First-principles data

Compound  System  Method  Remark  Result
bare Pt(111) slab  reaction C4H9S* + H2 → BuSH + H* at a full inhibitor layer of butanethiol (bound by BuSH → C4H9S* + ½ H2; 5.4 per nm²), surface cell area 1.67 nm², p = 10 Pa  transition-state theory on rev-vdW-DF2//r2SCAN+rVV10  r2SCAN+rVV10 missed its lab check on layers' densities and losses; a lower path may exist; the loss may only thin the layer; the reference surface relaxed to a lower form  lg(r<sub>net</sub> / s⁻¹) per site, competing pathways excluded, T = 150 °C -6.0; lg(r<sub>net</sub> / s⁻¹) per site, competing pathways excluded, T = 250 °C -4.3; lg(r<sub>net</sub> / s⁻¹) per site, competing pathways excluded, T = 350 °C -3.0; lg(r<sub>net</sub> / s⁻¹) per site, competing pathways excluded, T = 450 °C -2.1
hydroxylated monoclinic ZrO2(-111), with 4.5 bridging OH per nm², carrying the product of O-H* + Ru(cymene)(chd) → O-Ru(cymene)(chd·H)*  H2 adsorbed, cell footprint 1.33 nm²  HSE06-D3(BJ)//r2SCAN+rVV10  not checked against measurements  E<sub>ads</sub> of the molecule (negative = bound) -0.14 eV
bare Ru(0001) slab  reaction Ru(EtCp)2 → C14H17Ru* + H* (by C-H scission; Ru(EtCp)2 = bis(ethylcyclopentadienyl)ruthenium) at a full inhibitor layer of phenylphosphonic acid (bound by PhPO3H2 → PC6H6O3* + ½ H2; 1.9 per nm²), less one molecule per cell,, surface cell area 1.57 nm², p = 10 Pa  transition-state theory on optB88-vdW//r2SCAN+rVV10  not checked against measurements; with estimated vibrations  lg(r<sub>net</sub> / s⁻¹) per site, competing pathways excluded, T = 150 °C 4.2; lg(r<sub>net</sub> / s⁻¹) per site, competing pathways excluded, T = 250 °C 4.1; lg(r<sub>net</sub> / s⁻¹) per site, competing pathways excluded, T = 350 °C 4.1
bare TiN(100) surface  Mo(CO)6 adsorbed on a full inhibitor layer of trimethoxy(propyl)silane (bound by Si(nPr)(OMe)3 → SiC5H13O2* + CH3O*; 1.7 per nm²), surface cell area 1.78 nm², p = 10 Pa  transition-state theory on r2SCAN+rVV10  not checked against measurements; with estimated vibrations  log10 of the equilibrium fractional coverage by the intact molecule at 250 °C, ignoring reactions -8.5
amorphous Si<sub>3</sub>N<sub>4</sub> functionalized with fluorine at 4.3 atoms/nm² and NH at 4.3 groups/nm²  reaction F* + Hf(NEtMe)4 → NEtMe* + HfF(NEtMe)3 (Hf(NEtMe)4 = tetrakis(ethylmethylamido)hafnium), surface cell area 1.16 nm², p = 10 Pa  transition-state theory on r2SCAN+rVV10  this method missed its lab check on sticking probabilities; crowded by its periodic images; its edge-sharing tetrahedra may be unusually reactive; one patch of a glass that a learned potential made; the slab has a lower form; with estimated vibrations  log10 of the prefactor of the reaction from the adsorbed state in s⁻¹ at 250 °C 12.4; log10(k/s⁻¹) from the adsorbed state at 250 °C 3.0
amorphous HfO<sub>2</sub> with 6.7 OH per nm² after the reaction O-H* + Ru(C<sub>6</sub>H<sub>6</sub>)(chd) → O-Ru(C<sub>6</sub>H<sub>6</sub>)(chd·H)*  reaction Ru(C6H6)(chd·H)* + H2 → Ru(chd·H)(H2)* + C6H6 (with the co-reactant's H-H bond parted), surface cell area 1.19 nm², p = 10 Pa  transition-state theory on ωB97M-V//r2SCAN+rVV10  not checked against measurements; a lower path may exist; a structure isn't fully relaxed; one patch of a glass that a learned potential made; the saddle may be that of another motion; with estimated vibrations  lg(r<sub>net</sub> / s⁻¹) per site, competing pathways excluded, T = 150 °C -14.4; lg(r<sub>net</sub> / s⁻¹) per site, competing pathways excluded, T = 250 °C -11.0; lg(r<sub>net</sub> / s⁻¹) per site, competing pathways excluded, T = 350 °C -8.7; lg(r<sub>net</sub> / s⁻¹) per site, competing pathways excluded, T = 450 °C -7.0
bare Cu(111)  reaction Hf(MeCp)2Me2 → Hf(MeCp)2Me* + Me* (Hf(MeCp)2Me2 = dimethylbis(methylcyclopentadienyl)hafnium) at a full inhibitor layer of butanethiol (bound by BuSH → C4H9S* + ½ H2; 6.1 per nm²), 1.48 nm² cell, gas at 10 Pa  transition-state theory on optB88-vdW//r2SCAN+rVV10  not checked against measurements; a higher saddle may lie on the way; a product has no bond to the surface, and might desorb; a surface atom is drawn up, over an unknown barrier; from a constrained structure, not a true saddle; the product can fall back, so it assumes a further step that takes 1 s; the top may be a constrained point on the way into the layer; with estimated vibrations  lg(r<sub>net</sub> / s⁻¹) per site, competing pathways excluded, T = 150 °C -35.1; lg(r<sub>net</sub> / s⁻¹) per site, competing pathways excluded, T = 250 °C -29.7; lg(r<sub>net</sub> / s⁻¹) per site, competing pathways excluded, T = 350 °C -27.1
α-cristobalite SiO2(101) with 4.9 single silanols per nm²  reaction O-H* + Ru(tmm)(CO)3 → O-Ru(CO)3(tmm·H)* (Ru(tmm)(CO)3 = tricarbonyl(trimethylenemethane)ruthenium) at a full inhibitor layer of (dimethylamino)trimethylsilane (bound by SiMe3(NMe2) + H* → SiC3H9* + C2H7N; 2.5 per nm²), less one molecule per cell,, 1.63 nm² cell  HSE06-D3(BJ)//r2SCAN+rVV10  not checked against measurements  energy of the transition state with respect to the separated reactants 0.54 eV; surface reaction barrier starting from the adsorbed state 1.31 eV; ΔE‡ shift of the TS level by the inhibitor (inhibited − uninhibited, best site on each) -0.03 eV; E(adsorbed products) − E(separated reactants) -0.53 eV
bare W(110)  H2 adsorbed on a full inhibitor layer of trimethoxy(phenyl)silane (bound by SiPh(OMe)3 → SiC9H13O3* + ½ H2; 1.3 per nm²), 1.48 nm² cell  r2SCAN+rVV10  some of the layer's molecules broke further as it was packed  Δμ<sub>z</sub> of the cell on adsorption, with z along the outward normal and positive meaning positive end outward -0.01 e Å; work function change upon adsorption 0.02 eV; ZPVE contribution to the adsorption energy 0.06 eV; harmonic ΔS of adsorption at 250 °C and 1 bar -77 J/(mol K)
wurtzite CoO(0001) with 5.7 bridging OH per nm² (a model of cobalt's native oxide)  reaction Hf(NO3)4 → Hf(NO3)3* + NO3*, 1.40 nm² cell  optB88-vdW//r2SCAN+rVV10  r2SCAN+rVV10 missed its lab check on barriers; a lower path may exist; includes a rearrangement of the surface; the adsorbed molecule has a nearly broken bond; this method nearly closes the oxide's gap  surface reaction barrier starting from the adsorbed state 0.82 eV